1. Pa2H4Te3 (C2/m, monoclinic): r2SCAN+SOC VB spin splitting 0.00 meV, linear-in-k valence-band spin-splitting parameter 0.00 eV Å, spin-splitting energy ΔE (CB) 0.00 meV, coefficient α of the linear-in-k spin splitting in the conduction band 0.00 eV Å
2. barium phosphide Ba5P (C2/m, monoclinic): r2SCAN volume per atom 53.0 Å³ per atom
3. Ca-Au-Zn compound CaAu5Zn2 (Immm, orthorhombic): r2SCAN lightness in the CIE L*a*b* color space 90, color coordinate a* -3, CIELAB yellow-blue coordinate b* 9, C* 10
4. YNb2Pd9 (I4/mmm): r2SCAN interband contribution to ε2 at 3 eV 24, interband contribution to ε2 at 5 eV 8.4
5. barium nickel phosphide BaNi6P2 (P4/mmm, tetragonal): r2SCAN Bader partial charge averaged over Ba sites 1.32 e, Bader partial charge averaged over Ni sites 0.03 e, Bader partial charge averaged over P sites -0.75 e
6. Cr2Ca3Si3O12 (Ia-3d, cubic): r2SCAN+U calculated bandgap energy 3.76 eV
7. silver indium selenide AgIn5Se8 (C2, monoclinic): r2SCAN+rVV10 Bader partial charge averaged over Ag sites 0.28 e, Bader partial charge averaged over In sites 1.11 e, Bader partial charge averaged over Se sites -0.73 e
8. ordered Cs0.5Rb0.5AsS2 (C2, monoclinic): r2SCAN+rVV10 volume per atom 32.3 Å³ per atom
9. Nb-W-Mo compound Nb5WMo6 (Immm, orthorhombic): r2SCAN density of states at the Fermi energy including spin-orbit interaction 0.53 per eV per atom
10. warwickite-type MgScO4B: r2SCAN electron effective mass mn* (density of states) 4.0 m_e, effective density of states in the conduction band at 300 K 2e+20 per cm³, energy distance from the lowest conduction band to the next 0.00 eV, valence-band hole effective mass 3.8 m_e, m*_DOS,h 6.1 m_e, VB effective density of states at 300 K 3.8e+20 per cm³
11. actinium cobalt technetium oxide AcCoTcO6 (P312, trigonal): r2SCAN+U hole effective mass mh* in the (001) plane 9.3 m_e, hole eff. mass (c direction) 13 m_e
12. strontium platinum aluminum phosphide Sr2Pt6AlP (R-3m, rhombohedral): r2SCAN interband contribution to ε2 at 3 eV 14, interband contribution to ε2 at 5 eV 4.8